Computed values

crystal & symmetry & case & theory & remark & result \\
\hline
chlorinated rutile TiO2(110), with 2.6 terminal Cl and 2.6 bridging Cl per nm² & - & Br atom (bonded to Ti of the surface; accepting an H bond from O) of reacted HBr (split into Br (on Ti) and H (on O)), θ = 0.87 nm⁻² & r²SCAN on r²SCAN+rVV10 geometries & other products may be lower & ground-state q$_{Bader}$(Br) -0.51 e; Bader charge on Br in the core-hole state, including the charge of the hole 0.10 e; core-hole-induced increase in the adsorbate's Bader electron count (overestimates CT) 0.39 \\
TiSi & Pnma & Br$_\text{i}$ diffusion, kick-out configuration with Br in place of Si at the energy minimum, taken at the highest saddle for 3D migration, with 6 Ti and 4 Si around Br and host Si away from the lattice positions & r²SCAN & - & partial charge on bromine from Bader analysis -0.89 e; volume of the Br atom's Bader basin 19.2 Å3 \\
bare α-Al2O3(0001) & - & Br atom (bonded to Ti, and to Al of the surface; Br-Ti 2.77 Å, Br-surface Al 2.39 Å; one of 2 alike) of intact adsorbed TiBr4, coverage 0.73 per nm² & r²SCAN on r²SCAN+rVV10 geometries & partly dissociated, with a bond stretched by over 18% & ground-state q$_{Bader}$(Br) -0.69 e; Bader charge on Br in the core-hole state, including the charge of the hole 0.02 e; core-hole-induced increase in the adsorbate's Bader electron count (overestimates CT) 0.22 \\
bare wurtzite ZnO(10-10) surface & - & Br atom (bonded to 2 Zn of the surface) of reacted HBr (split into Br (on Zn) and H (on O)), θ = 0.75 nm⁻² & r²SCAN on r²SCAN+rVV10 geometries & other products may be lower & ground-state q$_{Bader}$(Br) -0.55 e; Bader charge on Br in the core-hole state, including the charge of the hole 0.11 e; core-hole-induced increase in the adsorbate's Bader electron count (overestimates CT) 0.33 \\
TaC & Fm-3m & Br$_\text{i}$ diffusion, in its stable configuration Br displaces C and occupies its site, at the highest-energy transition state for 3D diffusion, Br coordinated by 4 C and 4 Ta & r²SCAN & - & partial charge on bromine from Bader analysis -0.34 e; volume of the Br atom's Bader basin 13.2 Å3 \\
TiAlN2 & I41/amd & interstitial Br, most stable site, Br takes a site of N and pushes that atom out, Br next to 3 Al and 3 Ti and 8 N, host N displaced off the lattice sites & r²SCAN & - & partial charge on bromine from Bader analysis -0.96 e; volume of the Br atom's Bader basin 17.5 Å3 \\